{"formula": "Li2ZrN2 (lithium zirconium nitride)", "sg": "No. 164", "xc": "DFT (r2SCAN)", "B0 [GPa]": 143}
{"formula": "Ni7PtGa16S32 (nickel platinum gallium sulfide)", "sg": "No. 8", "xc": "r²SCAN+rVV10", "B0 [GPa]": 46}
{"formula": "Er-W-Ir compound ErW7Ir2", "sg": "No. 123", "xc": "DFT (r2SCAN)", "B0 [GPa]": 260}
{"formula": "Cu2MoO4 (copper molybdenum oxide)", "sg": "No. 141", "xc": "r²SCAN+U", "B0 [GPa]": 27}
{"formula": "CaMg2B30C6N24", "sg": "P-3", "xc": "DFT (r2SCAN)", "B0 [GPa]": 120}
{"formula": "HfNTe", "sg": "No. 12", "xc": "DFT (r2SCAN)", "B0 [GPa]": 43}
{"formula": "Zr2Ta3Hg2C4 (zirconium tantalum mercury carbide)", "sg": "No. 164", "xc": "DFT (PBEsol)", "B0 [GPa]": 189}
{"formula": "inverse perovskite Ba3PbO", "sg": "Pm-3m", "xc": "r²SCAN+rVV10", "B0 [GPa]": 41}